Compound; Space group; System; Theory; Remark; Result
6H-BaFeO3; P63/mmc; -; N12; doubtful: it includes the strain energy of another functional's geometry; formation enthalpy -1.88 eV atom⁻¹
Al8NP7; P-4m2; neutral O interstitial, 64-atom cell, from the pure elements; WC; doubtful: it includes the strain energy of another functional's geometry; formation energy -1.82 eV